{"compound": "MoP", "space_group": "P-6m2", "system": "Hᵢ defect, ground-state configuration, H adjacent to 3 Mo", "method": "r²SCAN", "H Bader charge [e]": -0.34, "Bader atomic volume of hydrogen [Å^3]": 3.6}
{"compound": "H interstitial in an amorphous Ga-Zn mixed oxide (Ga:Zn = 1:1 by moles of metal)", "system": "Zn-bound H in charge state 0, bond length 1.76 Å, min. H···O separation 2.22 Å", "method": "r²SCAN", "remark": "a learned potential made the glass", "H Bader charge [e]": -0.08}
{"compound": "H_O (one H on an O site) in amorphous In-Ga-Zn oxide with In:Ga:Zn = 2:1:2", "system": "Ga–H–Zn bridge in charge state 0, Ga–H 1.66 Å, H–Zn 1.68 Å, min. H···O separation 2.79 Å", "method": "r²SCAN", "remark": "a learned potential made the glass", "H Bader charge [e]": -0.47}
{"compound": "interstitial H in amorphous In-Ga-Zn oxide (In:Ga:Zn = 1:4:1)", "system": "charge 0, with H bonded to Zn at 1.74 Å, Zn at 1.76 Å, and 2.28 Å from the nearest O", "method": "r²SCAN", "remark": "a learned potential made the glass", "H Bader charge [e]": -0.18}
{"compound": "interstitial H in amorphous InGaZnO4 of low density (4.75 g/cm³)", "system": "charge 0, with H bonded to Zn at 1.57 Å, and 2.65 Å from the nearest O", "method": "r²SCAN", "remark": "a learned potential made the glass", "H Bader charge [e]": -0.16}
{"compound": "CdTe", "space_group": "F-43m", "system": "interstitial H at the coherent twin boundary on (111), a rotation twin, charge +1", "method": "r²SCAN", "QTAIM charge of H at the energetically most favorable site in the fault [e]": -0.24, "dNN(H), lowest-energy fault site [Å]": 1.675, "Bader charge of H far from the fault [e]": -0.24, "shortest interatomic distance to H at a site far from the fault [Å]": 1.674}
{"compound": "single H trapped at an O vacancy in amorphous In–Ga–O with an In:Ga cation ratio of 1:2", "system": "charge: 0, H–Ga bonds: 1.62 Å and 1.93 Å, nearest O to H: 2.44 Å", "method": "r²SCAN", "remark": "a learned potential made the glass", "H Bader charge [e]": -0.44}
{"compound": "Al", "space_group": "Fm-3m", "system": "cleavage through a sheet of interstitial H in the (111) plane, 1.61 H per nm² or 1 per 9 primitive cells of the plane, neutral cell, cut between atomic planes 2.30 Å apart, with H in the crystal before cleaving", "method": "r²SCAN", "H Bader charge [e]": -1.20, "d_min(H-Al) [Å]": 1.836, "dilation normal to the plane of the sheet [Å]": 0.02}
{"compound": "single H trapped at an O vacancy in amorphous Ga–Zn–O with an Ga:Zn cation ratio of 2:1", "system": "Ga–H–Zn bridge in charge state 0, Ga–H 1.63 Å, H–Zn 1.74 Å, min. H···O separation 2.62 Å", "method": "r²SCAN", "remark": "a learned potential made the glass", "H Bader charge [e]": -0.42}
{"compound": "NTa₂", "space_group": "P-31m", "system": "interstitial hydrogen diffusion, at the highest-energy saddle point for 3D diffusion, H coordinated by 4 Ta and 3 N", "method": "r²SCAN", "H Bader charge [e]": -0.61, "Bader atomic volume of hydrogen [Å^3]": 3.9}
{"compound": "RuSi", "space_group": "Pm-3m", "system": "bound H–vacancy pair, with the vacancy on the Ru site,, 1 Ru and 4 Si around the hydrogen atom", "method": "r²SCAN", "H Bader charge [e]": -0.29, "Bader atomic volume of hydrogen [Å^3]": 4.2}
{"compound": "H interstitial in an amorphous In-Zn mixed oxide (In:Zn = 1:2 by moles of metal)", "system": "q = 0, H bound to 3 Zn at 1.77/1.81/1.94 Å, closest H···O contact 2.25 Å", "method": "r²SCAN", "remark": "a learned potential made the glass", "H Bader charge [e]": -0.20}